Simulation summary

[DFT (r2SCAN)] amorphous InGaZnO_x (In/Ga/Zn molar ratio 1/1/2), Ga atom (bonded to 4 O; 3.40 Å from the defect) at an O vacancy (charge +2; the missing O was bonded to 1 In and 3 Zn; nearest metals In at 2.1 Å, Zn at 2.3 Å, Zn at 2.5 Å, Zn at 2.8 Å and Ga at 3.4 Å) (remark: such values missed their lab check; a learned potential made the glass): ⁷¹Ga quadrupolar coupling constant C_Q = -9.4 MHz, asymmetry parameter of the nuclear quadrupole interaction = 0.54
[DFT (r2SCAN)] amorphous In-Ga-Zn oxide (In:Ga:Zn = 2:1:1), Ga atom (bonded to 4 O; 3.19 Å from the defect) at interstitial H (charge -1; as a hydroxyl; nearest metals In at 2.5 Å, Zn at 2.5 Å, In at 2.6 Å, In at 2.6 Å and Zn at 2.7 Å) (remark: such values missed their lab check; a learned potential made the glass; metals trap two of the electrons, and in HSE06 such forms are almost never as stable as charge +1; the sign means little, as η is near 1): ⁷¹Ga quadrupolar coupling constant C_Q = 6.1 MHz, asymmetry parameter of the nuclear quadrupole interaction = 0.95
[LAK on r2SCAN geometries] low-density a-InGaZnO₄ (ρ = 5.53 g/cm³), Ga atom (bonded to 5 O; 3.25 Å from the defect) at interstitial H (charge -1; as H on metal; nearest metals Zn at 1.6 Å, Zn at 2.0 Å, Zn at 2.6 Å, Ga at 3.1 Å and Ga at 3.2 Å) (remark: such values missed their lab check; a learned potential made the glass; usually not the lowest form at this charge): ⁷¹Ga quadrupolar coupling constant C_Q = -14.5 MHz
[LAK on r2SCAN geometries] amorphous InGaZnO_x (In/Ga/Zn molar ratio 1/3/2), Ga atom (neighbours O at 1.79, 1.81, 1.88 and 1.98 Å; nearest metal Ga at 2.90 Å; 2.81 Å from the defect) at interstitial H (charge +1; as a hydroxyl; nearest metals Zn at 2.4 Å, Zn at 2.5 Å, In at 2.6 Å, Ga at 2.6 Å and In at 2.7 Å) (remark: such values missed their lab check; a learned potential made the glass): ⁷¹Ga quadrupolar coupling constant C_Q = 28.2 MHz, asymmetry parameter of the nuclear quadrupole interaction = 0.26
[HSE06 on r2SCAN geometries] gallium zinc oxide (amorphous, 1 Ga per 5 Zn), Ga atom (with a share of the trapped electrons; neighbours O at 1.82, 1.89 and 2.00 Å; nearest metal Zn at 2.39 Å; 3.39 Å from the defect) at interstitial H (charge -1; as a hydroxyl; nearest metals Ga at 2.4 Å, Zn at 2.5 Å, Zn at 2.5 Å, Zn at 2.6 Å and Zn at 3.0 Å) (remark: such values missed their lab check; a learned potential made the glass; it may ionize in a larger cell; metals trap two of the electrons, and in HSE06 such forms are almost never as stable as charge +1; includes a lasting rearrangement of the glass; the sign means little, as η is near 1): ⁷¹Ga quadrupolar coupling constant C_Q = 27.6 MHz, asymmetry parameter of the nuclear quadrupole interaction = 0.92
[HSE06 on r2SCAN geometries] amorphous InGaZnO_x (In/Ga/Zn molar ratio 3/1/2), Ga atom (bonded to 5 O; 3.15 Å from the defect) at an O vacancy (charge +2; the missing O was bonded to 2 In and 1 Ga; nearest metals Ga at 2.4 Å, In at 2.6 Å, Ga at 3.2 Å, In at 3.3 Å and Zn at 3.4 Å) (remark: such values missed their lab check; a learned potential made the glass): ⁷¹Ga quadrupolar coupling constant C_Q = 21.4 MHz
[DFT (r2SCAN)] amorphous In-Ga oxide (In:Ga = 1:1), Ga atom (bonded to 4 O; 3.72 Å from the defect) at an O vacancy (charge 0; the missing O was bonded to 3 In; nearest metals In at 1.8 Å, In at 2.0 Å, In at 2.0 Å, Ga at 3.2 Å and In at 3.6 Å) (remark: such values missed their lab check; a learned potential made the glass): ⁷¹Ga quadrupolar coupling constant C_Q = 18.5 MHz, asymmetry parameter of the nuclear quadrupole interaction = 0.28
[DFT (r2SCAN)] gallium zinc oxide (amorphous, 1 Ga per 1 Zn), Ga atom (bonded to 4 O at 1.78 to 1.90 Å), pristine structure from quench run 1 (remark: such values missed their lab check; a learned potential made the glass): ⁷¹Ga quadrupolar coupling constant C_Q = -22.6 MHz, asymmetry parameter of the nuclear quadrupole interaction = 0.43